1. CoCp2 adsorbed on fluorinated rutile TiO2(110), with 5.2 terminal F and 5.2 bridging F per nm², coverage 0.87 per nm², intact: r2SCAN+rVV10 (remark: not checked against measurements; a self-trapped state could be lower; the gap nearly closes, so it's sensitive to the cell and method; depends on the slab's thickness; the surface is metastable, as it has a lower form) adsorption energy (negative if bound) -2.77 eV
2. adsorbed H2 on Ir(211) with preadsorbed CH2CHCH2 at 1.8 per nm², 1.09 nm² cell: optB88-vdW//rev-vdW-DF2 (remark: the same calculation in rev-vdW-DF2 missed its lab check on clean surfaces; it may split as it lands) adsorption energy (negative if bound) -0.12 eV
3. AlEt3 adsorbed on chlorinated monoclinic HfO2(-111), with 2.3 terminal Cl and 6.9 bridging Cl per nm², coverage 0.76 per nm², intact: RPBE-D3//r2SCAN+rVV10 (remark: not checked against measurements; counts from the monomer, though the vapour can be largely dimers) adsorption energy (negative if bound) -0.74 eV
4. atomic Cl adsorbed on Al/Ni-terminated NiAl(110) precovered with 3.2 CH3CH(CH2)CH3 per nm², 0.94 nm² cell: optB88-vdW//rev-vdW-DF2 (remark: the same calculation in rev-vdW-DF2 missed its lab check on clean surfaces) adsorption energy (negative if bound) -3.53 eV, change in adsorption energy from the clean surface (positive if weaker) -0.24 eV
5. WO2Cl2 on Si-terminated tetragonal WSi2(112) in the presence of preadsorbed tungsten (18.5 × 10¹⁴ atoms/cm²), 1.24 nm² cell: r2SCAN+rVV10//rev-vdW-DF2 (remark: the same calculation in rev-vdW-DF2 missed its lab check on clean surfaces; the surface itself rearranges; an adsorbed state may be short-lived; it may split as it lands; the layer is metastable) adsorption energy (negative if bound) -8.59 eV
6. RuCp2 adsorbed on bare 4H-SiC(11-20), coverage 0.93 per nm², intact: ωB97M-V//r2SCAN+rVV10 (remark: the same calculation in r2SCAN+rVV10 missed its lab check; partly dissociated, with a bond stretched by over 18%) adsorption energy (negative if bound) -3.13 eV
7. PH3 adsorbed on AlN(0001), with three F for every four top Al atoms, coverage 1.00 per nm², intact: RPBE-D3//r2SCAN+rVV10 (remark: not checked against measurements; the slab has an unscreened polarization field; a bond of the surface opens) adsorption energy (negative if bound) -1.76 eV
8. Rh(C2H4)2(acac) adsorbed on Rh(211) precovered with 5.6 Al per nm², 1.78 nm² cell, acac: acetylacetonate: optB88-vdW//rev-vdW-DF2 (remark: the same calculation in rev-vdW-DF2 missed its lab check on clean surfaces; it may split as it lands) adsorption energy (negative if bound) -2.90 eV
9. MeOH adsorbate on a clean ZrN(100) surface, coverage 0.73 per nm², intact: r2SCAN+rVV10 (remark: this method missed its lab check; the program warned about an electronic state) adsorption energy (negative if bound) -0.93 eV
10. Ru(EtCp)2 on bare Pd(111), coverage 0.95 per nm², intact: r2SCAN+rVV10 (remark: this method missed its lab check; partly dissociated, with a bond stretched by over 18%) adsorption energy (negative if bound) -1.98 eV
11. SiMe3(NMe2) adsorbed on Cu(100), with half a layer of Cl in fourfold hollows (c(2×2)), coverage 0.99 per nm², intact: vdW-DF2 (remark: not checked against measurements) adsorption energy (negative if bound) -0.65 eV
12. H2O adsorbed on Mo(321) precovered with 2.4 (Cp) per nm², 1.67 nm² cell: RPBE//rev-vdW-DF2 (remark: the same calculation in rev-vdW-DF2 missed its lab check on clean surfaces; the layer has a lower arrangement that the search missed) adsorption energy (negative if bound) -0.01 eV